Simulation summary

RbZn2(BO3)Cl2 (R32, rhombohedral) by r2SCAN → highest phonon frequency 1336 cm-1, highest longitudinal phonon frequency at gamma 1322 cm-1, mean phonon frequency 351 cm-1, Debye temperature of the mean phonon frequency 673 K, widest phonon gap 287 cm-1, zero point energy 65.2 meV/atom
AlVO4 (C2/m) by r2SCAN → highest phonon frequency 1076 cm-1, highest longitudinal phonon frequency at gamma 1076 cm-1, mean phonon frequency 457 cm-1, Debye temperature of the mean phonon frequency 876 K, widest phonon gap 0 cm-1, zero point energy 84.9 meV/atom
Y4Fe3B6 (C2/m, monoclinic) by r2SCAN → highest phonon frequency 841 cm-1, mean phonon frequency 375 cm-1, Debye temperature of the mean phonon frequency 720 K, widest phonon gap 151 cm-1, zero point energy 69.8 meV/atom, isochoric specific heat at 298 K 0.409 J/(g K)
scandium monotelluride (ScTe) (P63/mmc, hexagonal) by r2SCAN → highest phonon frequency 220 cm-1, mean phonon frequency 140 cm-1, Debye temperature of the mean phonon frequency 269 K, widest phonon gap 7 cm-1, zero point energy 26.1 meV/atom, isochoric specific heat at 298 K 0.277 J/(g K)
Co3Al3Si (R-3m) by r2SCAN → highest phonon frequency 446 cm-1, mean phonon frequency 262 cm-1, Debye temperature of the mean phonon frequency 503 K, widest phonon gap 18 cm-1, zero point energy 48.8 meV/atom, isochoric specific heat at 298 K 0.529 J/(g K)
CsVI3 (P63/mmc, hexagonal) by r2SCAN+U+rVV10 → highest phonon frequency 212 cm-1, highest longitudinal phonon frequency at gamma 211 cm-1, mean phonon frequency 90 cm-1, Debye temperature of the mean phonon frequency 172 K, widest phonon gap 55 cm-1, zero point energy 16.7 meV/atom
Nb3AsTe3 (P63/m, hexagonal) by r2SCAN → highest phonon frequency 261 cm-1, mean phonon frequency 157 cm-1, Debye temperature of the mean phonon frequency 300 K, widest phonon gap 8 cm-1, zero point energy 29.1 meV/atom, isochoric specific heat at 298 K 0.225 J/(g K)
BaAg2SnF8 (P2/m) by r2SCAN → highest phonon frequency 581 cm-1, highest longitudinal phonon frequency at gamma 580 cm-1, mean phonon frequency 217 cm-1, Debye temperature of the mean phonon frequency 417 K, widest phonon gap 104 cm-1, zero point energy 40.4 meV/atom
LaCu2F6 (C2/m, monoclinic) by r2SCAN (remark: may be too low, without LO-TO splitting) → highest phonon frequency 473 cm-1
Ba4Mn3O10 (Cmce, orthorhombic) by r2SCAN+U → highest phonon frequency 746 cm-1, mean phonon frequency 320 cm-1, Debye temperature of the mean phonon frequency 614 K, widest phonon gap 0 cm-1, zero point energy 59.6 meV/atom, isochoric specific heat at 298 K 0.387 J/(g K)
SrAg2SnF8 (P2/m) by r2SCAN → highest phonon frequency 585 cm-1, highest longitudinal phonon frequency at gamma 585 cm-1, mean phonon frequency 225 cm-1, Debye temperature of the mean phonon frequency 432 K, widest phonon gap 89 cm-1, zero point energy 41.8 meV/atom
Ag2FeF6 (C2/m, monoclinic) by r2SCAN+U (remark: has imaginary modes; may be too low, without LO-TO splitting) → highest phonon frequency 505 cm-1